DFT results

Heusler MnNi2Sb by PBE -> density of states within about 0.4 eV of the Fermi level 0.543 states/eV per atom, spin polarisation near the Fermi level -9.89 %, largest spin moment on one atom 3.321 μB
BaPb3 (#166), -2.25% biaxial strain in the (0001) plane by revTPSS -> density of states within about 0.4 eV of the Fermi level 0.493 states/eV per atom
ordered WSnS3Te0.5Se0.5 (#156) by LDA -> density of states within about 0.4 eV of the Fermi level 0.319 states/eV per atom
HfTa3Si4 (#51), at 6 GPa by LDA -> density of states within about 0.4 eV of the Fermi level 0.408 states/eV per atom
CsW2N6 (#227), at 5 GPa by PW91 -> density of states within about 0.4 eV of the Fermi level 0.966 states/eV per atom
TiTa2IrCo8 (#8), +2% biaxial strain in the (001) plane by PBE -> density of states within about 0.4 eV of the Fermi level 1.196 states/eV per atom, energy relative to the unstrained cell 14.98 meV/atom, mean in-plane stress, positive in tension 9.524 GPa
Ba2Fe4P3Br3 (Amm2) by PBE -> density of states within about 0.4 eV of the Fermi level 0.617 states/eV per atom, spin polarisation near the Fermi level -27.59 %, largest spin moment on one atom 2.389 μB
CdS (#187) by LDA -> density of states within about 0.4 eV of the Fermi level 0.232 states/eV per atom, energy relative to the zinc blende structure 293.0 meV/atom
ordered Ta0.25Nb1.75CN (#5), +2.4% biaxial strain in the (001) plane by r2SCAN+rVV10 -> density of states within about 0.4 eV of the Fermi level 0.535 states/eV per atom
Si2CGe (P3m1), -2.25% uniaxial strain along [0001], other dimensions held by LDA -> density of states within about 0.4 eV of the Fermi level 0.164 states/eV per atom
Ag2ZnSnH8 (#156) by LDA -> density of states within about 0.4 eV of the Fermi level 0.101 states/eV per atom
FeAu7 (I4/mmm), +2% uniaxial strain along [110], other dimensions held by PBEsol -> density of states within about 0.4 eV of the Fermi level 0.731 states/eV per atom, largest spin moment on one atom 3.155 μB, energy relative to the unstrained cell 3.929 meV/atom, uniaxial stress, positive in tension 3.495 GPa
Fe2PtNi9 (P4/mmm), +3% biaxial strain in the (100) plane by PBEsol -> density of states within about 0.4 eV of the Fermi level 1.108 states/eV per atom, spin polarisation near the Fermi level -51.80 %, largest spin moment on one atom 2.834 μB, energy relative to the unstrained cell 14.73 meV/atom, mean in-plane stress, positive in tension 6.699 GPa
FeTe (#63) by r2SCAN (remark: not the ground state) -> density of states within about 0.4 eV of the Fermi level 0.749 states/eV per atom, largest spin moment on one atom 2.391 μB; vs experiment: FeTe (P4/nmm): ordered moment 2.3 μB (for Fe, approximate)
La2Ag17 (#166), on the lattice of La2Zn17 by rev-vdW-DF2 -> density of states within about 0.4 eV of the Fermi level 0.427 states/eV per atom
CaZrCo10 (#191) by PBE -> density of states within about 0.4 eV of the Fermi level 1.349 states/eV per atom, spin polarisation near the Fermi level -71.14 %, largest spin moment on one atom 1.730 μB
ordered Zr0.5Ti1.5VN3 (#25), -1.6% biaxial strain in the (001) plane by PBEsol -> density of states within about 0.4 eV of the Fermi level 0.550 states/eV per atom, energy relative to the unstrained cell 9.065 meV/atom, mean in-plane stress, positive in tension -9.691 GPa
NiAs2 (#205), on the lattice of PtAs2 by PBE -> density of states within about 0.4 eV of the Fermi level 0.414 states/eV per atom, shear modulus (Hill average) 40.51 GPa, Young's modulus (Hill average) 97.97 GPa, elastic constant C11 141.9 GPa, elastic constant C12 13.28 GPa, elastic constant C44 29.46 GPa
ordered PdNi3Ge3.5Si0.5 (#6), -1% biaxial strain in the (001) plane by r2SCAN -> density of states within about 0.4 eV of the Fermi level 0.301 states/eV per atom, energy relative to the unstrained cell 2.344 meV/atom, mean in-plane stress, positive in tension -2.416 GPa
Cu2NiSnS4 (#42) by PBE -> density of states within about 0.4 eV of the Fermi level 0.600 states/eV per atom
SnGeSi5C5 (#8), +2% biaxial strain in the (001) plane, other dimensions held by r2SCAN -> density of states within about 0.4 eV of the Fermi level 0.145 states/eV per atom, energy relative to the unstrained cell 8.823 meV/atom, mean in-plane stress, positive in tension 4.025 GPa
InB5N3As3 (#8) by PBEsol (remark: doubtful) -> density of states within about 0.4 eV of the Fermi level 0.054 states/eV per atom
Ir3Co (#65), +1.5% biaxial strain in the (001) plane by PW91 -> density of states within about 0.4 eV of the Fermi level 1.204 states/eV per atom, largest spin moment on one atom 1.452 μB
GeS2 (#205) by PBE+D3(BJ) -> density of states within about 0.4 eV of the Fermi level 0.399 states/eV per atom, energy relative to the P42/nmc structure 304.0 meV/atom
Fe3AlH (#221), spins ferromagnetic by SCAN -> density of states within about 0.4 eV of the Fermi level 0.470 states/eV per atom, spin polarisation near the Fermi level -31.58 %, largest spin moment on one atom 2.383 μB
TiVO4 (I41md), +1.5% biaxial strain in the (001) plane by PBEsol -> density of states within about 0.4 eV of the Fermi level 0.354 states/eV per atom, spin polarisation near the Fermi level 78.89 %, largest spin moment on one atom 0.933 μB, energy relative to the unstrained cell 5.047 meV/atom, mean in-plane stress, positive in tension 5.565 GPa
AuNiSn2 (P-31m) by PBE (remark: doubtful) -> density of states within about 0.4 eV of the Fermi level 0.442 states/eV per atom
InAg3O2 (#51) by PBEsol (remark: doubtful: the average over energy may be far from the value at the Fermi level itself, and can even change the other way) -> density of states within about 0.4 eV of the Fermi level 0.179 states/eV per atom
FeIn2 (Fmmm) by PBEsol -> density of states within about 0.4 eV of the Fermi level 0.750 states/eV per atom, largest spin moment on one atom 2.109 μB
Al4Hf3C6 (#166), +1.5% biaxial strain in the (0001) plane by r2SCAN (remark: doubtful: the k-mesh, or the interpolation on it, may be too coarse) -> density of states within about 0.4 eV of the Fermi level 0.131 states/eV per atom
L12 Pt3Mn (#221), spins alternating (110) planes by PBE -> density of states within about 0.4 eV of the Fermi level 0.867 states/eV per atom, largest spin moment on one atom 3.668 μB, energy relative to the ferromagnetic start 34.66 meV per Mn atom; vs experiment: Pt3Mn (Pm-3m): ordered moment 3.6 μB (for Mn)
ordered Ga1.5Al1.5N2Sb (#156), on the lattice of In3Al3N4Sb2 by r2SCAN -> density of states within about 0.4 eV of the Fermi level 0.171 states/eV per atom